Na2Sr3LaCuZn4GeSi4 (R3m, no. 160) by r2SCAN+rVV10 -> formation energy -0.45 eV per atom
Ga8O11F2 (C2/m) by r2SCAN+rVV10 -> formation energy -2.21 eV per atom
NaSrMoReO8 (I-4, no. 82) by DFT-HSE06 -> formation energy -2.16 eV per atom
CdZn2Sn3N6 (P31m, no. 157) by r2SCAN+rVV10 -> formation energy 0.03 eV per atom
Ag4V2O7 (C2, no. 5) by DFT-r2SCAN -> formation energy -1.45 eV per atom
LuHgHf2N2 (P6_3/mmc, no. 194) by DFT-r2SCAN -> formation energy -1.39 eV per atom
MgSnP2 (P-4m2) by r2SCAN+rVV10 -> formation energy -0.39 eV per atom
ZnMoPoO6 (P21212) by DFT-HSE06 -> formation energy -1.50 eV per atom
PbBi2S4 (R-3m, no. 166) by DFT-r2SCAN -> formation energy -0.48 eV per atom
Ba4CuScHf2O9Te (P4/nmm, no. 129) by DFT-r2SCAN -> formation energy -3.18 eV per atom
BaFeO2 (P4/mmm, no. 123) by DFT-r2SCAN -> formation energy -2.14 eV per atom
BaGe4O9 (Pca2_1, no. 29) by DFT-r2SCAN -> formation energy -2.09 eV per atom
MgNi4Th6N11 (Immm, no. 71) by r2SCAN+rVV10 -> formation energy -1.27 eV per atom
WN2 (P-6m2, no. 187) by DFT-r2SCAN -> formation energy -0.36 eV per atom
Bi16AuZr15O56 (P1, no. 1) by DFT-r2SCAN -> formation energy -2.46 eV per atom
Zn2TlSb2 (I4cm) by r2SCAN+rVV10 -> formation energy -0.02 eV per atom
Mn6Ni5CuAl4 (R3m, no. 160) by DFT-r2SCAN -> formation energy -0.37 eV per atom
Zr3Zn3N (Fd-3m, no. 227) by DFT-r2SCAN -> formation energy -0.85 eV per atom
LiLuO2 (R-3m, no. 166) by DFT-r2SCAN -> formation energy -3.11 eV per atom
BiAuO2 (C2/c) by DFT-r2SCAN -> formation energy -0.73 eV per atom
LiAl5Sb4Te2 (Cm) by r2SCAN+rVV10 -> formation energy -0.39 eV per atom
In8Ga8Al16O47Te (P1) by DFT-HSE06 -> formation energy -2.33 eV per atom
Ba6Lu2Al4O15 (P2/c, no. 13) by DFT-r2SCAN -> formation energy -3.33 eV per atom
B37N35 (Pm) by DFT-r2SCAN -> formation energy -1.28 eV per atom